Simulation summary

formula  system  functional  result
bare Mo(110) substrate  ordered monolayer of the phosphonic acid C8H19O3P (R-PO(OH)2 → RPO3* + H2, R = octyl), surface density 4.77 molecules per nm², 1 in each cell  rev-vdW-DF2  number of gauche defects in the chains 0 per cell; mean number of surface anchoring bonds 3 per molecule; average O–Mo bond length (molecule–surface) 2.04 angstrom
bare Cu(100) substrate  ordered monolayer of the alkyne C20H38 (R-C≡CH → RCC* + ½ H2, R = octadecyl), surface density 4.51 molecules per nm², 2 in each cell  rev-vdW-DF2  number of gauche defects in the chains 0 per cell; mean number of surface anchoring bonds 6 per molecule; average C–Cu bond length (molecule–surface) 2.16 angstrom